1. Ti$_5$Pd (space group No. 65): vdW-DF-cx (remark: doubtful: it includes the strain energy of another functional's geometry) enthalpy of formation -0.19 eV atom⁻¹
2. Hf5Zn (space group P4/mmm), neutral Zn vacancy, 24-atom cell: r²SCAN N(E) within ~0.4 eV of E$_F$ 1.056 states/eV per atom
3. Ca$_3$PClI$_2$ (space group No. 123): r²SCAN enthalpy of formation -1.89 eV atom⁻¹
4. SrNiCuSi (space group No. 160), (11-20) facet, film thickness 10.1 Å: LDA (remark: doubtful: it includes the strain energy of another functional's geometry) specific surface energy 1.38 J m⁻²
5. Bi$_3$SbS$_6$ (space group No. 36): sX-LDA calculated minimum direct energy gap 1.752 eV
6. Pd$_6$SiSb$_2$ (space group No. 157), As substituting for Sb (AsSb), site fraction 1/12: SevenNet-0 (machine-learned potential) energy of substitution 0.12 eV
7. RbLaSe2 (space group R-3m), (11-20) surface, 4.4 Å film: PET-OMat-S+D3(BJ) (machine-learned potential) specific surface energy 0.57 J m⁻²
8. TaNb$_2$W$_8$ (space group No. 12), (100) facet, film thickness 7.8 Å: r²SCAN work function Φ 3.88 eV
9. Sc$_5$SnTe$_5$ (space group No. 12), (100) facet, film thickness 18.4 Å: MACE-MPA-0 (machine-learned potential) specific surface energy 0.88 J m⁻²
10. BaSrFe$_2$O$_6$ (space group No. 123), neutral missing Sr atom (VSr), 40-atom supercell: AM05 N(E) within ~0.4 eV of E$_F$ 0.354 states/eV per atom, spin polarization near the Fermi level -19.61 %, total spin magnetic moment of the cell 29.42 Bohr magnetons, max. atomic spin moment m$_s$ 2.900 Bohr magnetons
11. MgLaCuGa (space group No. 216), Ag substituting for Mg (AgMg), site fraction 1/8: r²SCAN energy of substitution 0.40 eV
12. L21 TaCo$_2$Al, Pd substituting for Ta (PdTa), site fraction 1/8: PBEsol+DMFT largest long-lived d-shell local moment in the paramagnetic state 0.434 Bohr magnetons, largest instantaneous d-shell magnetic moment 1.443 Bohr magnetons
13. CaLa$_2$Zn (space group No. 99), neutral missing La atom (VLa) (13-fold site), 32-atom supercell: r²SCAN average displacement of first-nearest-neighbor atoms away from the defect site -0.129 Å, largest host-atom relaxation distance 2.491 Å
14. MoRh$_2$Al (space group No. 123): r²SCAN atomic volume 13.8 Å^3/atom
15. V$_2$Mn$_3$Ru$_3$ (space group No. 160), neutral missing Mn atom ($\mathrm{Va_{Mn}}$) (next to 1 Mn, 7 Ru and 6 V), 32-atom supercell: GGA-PBEsol (remark: doubtful) N(E) within ~0.4 eV of E$_F$ 0.888 states/eV per atom, spin polarization near the Fermi level 48.63 %, total spin magnetic moment of the cell 20.71 Bohr magnetons, max. atomic spin moment m$_s$ 2.962 Bohr magnetons
16. PbRuTeO$_6$ (space group No. 149): HSE03 total magnetic moment per atom 0.22 μB per atom
17. PbFCl-type cerium(III) oxychloride (space group No. 129), (100) facet, film thickness 4.0 Å: PBEsol+SOC N(E) within ~0.2 eV of E$_F$ 2.401 states/eV per atom, max. atomic spin moment m$_s$ 0.887 Bohr magnetons, maximum magnitude of the site-projected orbital moment 0.996 Bohr magnetons
18. BaPdBiSb (space group P21/m), neutral Pd vacancy, 32-atom cell, from the pure elements: GGA-PBEsol E$_{form}$ 1.02 eV
19. YSiO (space group No. 166): r²SCAN atomic volume 17.2 Å^3/atom
20. Zr4ZnSb (space group P4/mcc), (101) surface, 8.6 Å film: GGA-PBEsol N(E) within ~0.2 eV of E$_F$ 1.088 states/eV per atom
21. Mg$_3$Cd$_3$Se$_4$Te$_2$ (space group No. 1), neutral missing Te atom (VTe) (next to 2 Cd and 2 Mg), 24-atom supercell, elemental reference states: GGA-PBEsol E$_{form}$ 2.36 eV
22. MnPd4 (space group I4/m), (110) surface, 12.9 Å film: GGA-PBEsol (remark: not the ground state) N(E) within ~0.2 eV of E$_F$ 1.208 states/eV per atom, spin polarization near the Fermi level 26.49 %, max. atomic spin moment m$_s$ 3.983 Bohr magnetons
23. In2AsSb (space group P1), neutral As vacancy (site 2 of 2), 32-atom cell: r²SCAN average displacement of first-nearest-neighbor atoms away from the defect site -0.186 Å, largest host-atom relaxation distance 0.904 Å
24. CuAgCl$_8$ (space group No. 5): r2SCAN+D3(BJ) (remark: doubtful: two programs disagree under rev-vdW-DF2) b 13.08 Å